borophosphosilicate glass (Si$_{28}$B$_6$P$_4$O$_{75}$, B:P:Si = 3:2:14), reaction B-O + H2S → B-SH + H-O of one molecule with one B-O bond, local geometry of one site picked for a low-energy final state: 1.36 Å bond from the attacked B (3 O ligands) to the leaving O (bound to 1 B and 1 Si, 149° apart)
functional: r2SCAN+rVV10
remark: this method missed its lab check on reaction energies; the glass is a bond-switching model; other bonds change too
free energy change of the reaction at 25 °C with every gaseous species at 1 bar: 0.50 eV
free energy change of the reaction at 400 °C with every gaseous species at 1 bar: 1.11 eV
free energy change of the reaction at 900 °C with every gaseous species at 1 bar: 1.86 eV

H-free amorphous silicon oxycarbide with 9 at.% C (Si$_{42}$C$_{10}$O$_{64}$ model), reaction Si-C + H2S → Si-SH + H-C of one molecule with one Si-C bond, for a single site chosen for its low-energy transition state, bond length 1.94 Å, the Si under attack bound to 3 O and 1 C and the departing C to 4 Si, Si–C–Si angles to the bond 106°, 110° and 114°
functional: r2SCAN+rVV10
remark: this method missed its lab check on reaction energies; the glass is a bond-switching model
free energy change of the reaction at 25 °C with every gaseous species at 1 bar: 0.37 eV
free energy change of the reaction at 400 °C with every gaseous species at 1 bar: 1.02 eV
free energy change of the reaction at 900 °C with every gaseous species at 1 bar: 1.85 eV

amorphous Hf2Si2O5N2, reaction Hf-O + NH3 → Hf-NH2 + H-O of one molecule with one Hf-O bond, at one 1.96 Å bond picked for a low product, with the attacked Hf bonded to 6 O, and the leaving O to 2 Hf at an angle of 147° to the bond
functional: r2SCAN+rVV10
remark: this method missed its lab check on reaction energies; a learned potential made the glass; other bonds change too; the search is unsure in glasses with a metal; the attacked bond doesn't fully break
free energy change of the reaction at 25 °C with every gaseous species at 1 bar: -1.09 eV
free energy change of the reaction at 400 °C with every gaseous species at 1 bar: -0.44 eV
free energy change of the reaction at 900 °C with every gaseous species at 1 bar: 0.37 eV

In$_2$O$_3$ with an amorphous structure, reaction In-O + HCl → In-Cl + H-O of one molecule with one In-O bond, single site chosen for a low-energy product: bond length 2.02 Å, In under attack bound to 5 O, departing O bound to 3 In with angles of 91° and 119° to that bond
functional: r2SCAN+rVV10
remark: this method missed its lab check on reaction energies; a learned potential made the glass; other bonds change too; the search is unsure in glasses with a metal; the molecule falls apart with no barrier; the attacked bond doesn't fully break
free energy change of the reaction at 25 °C with every gaseous species at 1 bar: -0.04 eV
free energy change of the reaction at 400 °C with every gaseous species at 1 bar: 0.59 eV
free energy change of the reaction at 900 °C with every gaseous species at 1 bar: 1.40 eV

InGaZnO$_4$ with an amorphous structure, reaction Ga-O + CH3OH → Ga-OCH3 + H-O of one molecule with one Ga-O bond, at one 1.91 Å bond chosen for a low-energy saddle point, where the Ga under attack has 5 O neighbours and the leaving O has 2 Ga and 1 In, its other bonds lying at 104° and 105° to this one
functional: r2SCAN+rVV10
remark: this method missed its lab check on reaction energies; a learned potential made the glass; other bonds change too; the search is unsure in glasses with a metal
free energy change of the reaction at 25 °C with every gaseous species at 1 bar: 1.15 eV
free energy change of the reaction at 400 °C with every gaseous species at 1 bar: 1.92 eV
free energy change of the reaction at 900 °C with every gaseous species at 1 bar: 2.91 eV

amorphous AlN, reaction Al-N + CH3OH → Al-OCH3 + H-N of one molecule with one Al-N bond, at one 1.83 Å bond picked for a low product, with the attacked Al bonded to 4 N, and the leaving N to 3 Al at angles of 116° and 136° to the bond
functional: r2SCAN+rVV10
remark: this method missed its lab check on reaction energies; a learned potential made the glass; other bonds change too; the search is unsure in glasses with a metal; the molecule falls apart with no barrier
free energy change of the reaction at 25 °C with every gaseous species at 1 bar: 1.81 eV
free energy change of the reaction at 400 °C with every gaseous species at 1 bar: 2.63 eV
free energy change of the reaction at 900 °C with every gaseous species at 1 bar: 3.68 eV

amorphous SiOCN with 11% H (modelled as Si40O40N18C10H14), reaction Si-C + H2S → Si-SH + H-C of one molecule with one Si-C bond, at one 1.88 Å bond picked as typical, with the attacked Si bonded to 2 O, 1 N and 1 C, and the leaving C to 2 H and 2 Si at angles of 106°, 106° and 129° to the bond
functional: r2SCAN+rVV10
remark: this method missed its lab check on reaction energies; the glass is a bond-switching model
free energy change of the reaction at 25 °C with every gaseous species at 1 bar: 1.91 eV
free energy change of the reaction at 400 °C with every gaseous species at 1 bar: 2.55 eV
free energy change of the reaction at 900 °C with every gaseous species at 1 bar: 3.36 eV

TiSi$_2$O$_6$ with an amorphous structure, reaction Si-O + NH3 → Si-NH2 + H-O of one molecule with one Si-O bond, one site chosen for a low-lying TS, bond length 1.64 Å, attacked Si neighbors: 4 O, leaving O neighbors: 1 Si + 1 Ti, Si–O–Ti angle: 140°
functional: r2SCAN+rVV10
remark: this method missed its lab check on reaction energies; a learned potential made the glass; the search is unsure in glasses with a metal
free energy change of the reaction at 25 °C with every gaseous species at 1 bar: -0.20 eV
free energy change of the reaction at 400 °C with every gaseous species at 1 bar: 0.40 eV
free energy change of the reaction at 900 °C with every gaseous species at 1 bar: 1.16 eV